DFT results

We ran revPBE on Cu substituting for Mg in MgSO4 (Cmcm) (25% Cu) and found that its net spin moment of the cell is 1 μB and its largest spin moment on one atom is 0.651 μB.